First-principles data

Crystal & Symmetry & System & Theory & Remark & Result \\
\hline
rutile GeO2 & P42/mnm & Tc on Ge's site, net spin 2 μB at charge +1 and 3 μB at charge 0 & r²SCAN & such values missed their lab check & emission width at 0 K (electron capture at charge +1) 0.59 eV \\
alpha-Al2O3 & R-3c & Ni on Al's site, net spin 1 μB at charge 0 and 2 μB at charge -1 & DD-r2SCAN & a lower electronic state was found; such values missed their lab check & emission width at 0 K (electron capture at charge 0) 0.82 eV; emission width at 0 K (hole capture at charge -1) 0.66 eV \\
aluminum nitride & - & phosphorus at the aluminum position, μ$_{tot}$(q = +1) = 1 μB, μ$_{tot}$(q = 0) = 0 μB, q = +1 in a metastable atomic configuration & HISS & one charge is never the lowest (negative U); such values missed their lab check & emission width at 0 K (electron capture at charge +1) 0.70 eV; emission width at 0 K (hole capture at charge 0) 0.60 eV \\
hexagonal lanthanum oxide & P-3m1 & vanadium at the lanthanum position, net spin moment: 0 μB for charge +2, 1 μB for charge +1 & HISS & the host also self-traps holes; such values missed their lab check & emission width at 0 K (hole capture at charge +1) 0.56 eV \\
wurtzite GaN & P63mc & Li on Ga's site next to Mg on Ga's site, net spin 1 μB at charge 0 and 2 μB at charge -1, in a metastable form at charge 0 & HISS & may be a broken-symmetry spin state; such values missed their lab check & emission width at 0 K (electron capture at charge 0) 0.48 eV \\
monoclinic ZrO2 & P21/c & interstitial Zr, net spin 1 μB at charge +1 and 0 μB at charge 0 & DD-r2SCAN & the host also self-traps holes; such values missed their lab check & emission width at 0 K (hole capture at charge 0) 0.44 eV \\
4H-SiC & P63mc & N on C's site next to a vacancy of C, on the hexagonal site of C and the quasi-cubic site of C, net spin 0 μB at charge +1 and 1 μB at charge 0, in a metastable form at charge +1 & r²SCAN & such values missed their lab check & emission width at 0 K (electron capture at charge +1) 0.39 eV; emission width at 0 K (hole capture at charge 0) 0.37 eV \\
C & Fd-3m & Al on C's site next to a vacancy of C, net spin 0 μB at charge +1 and 1 μB at charge 0 & DD-r2SCAN & such values missed their lab check & emission width at 0 K (electron capture at charge +1) 0.25 eV; emission width at 0 K (hole capture at charge 0) 0.26 eV \\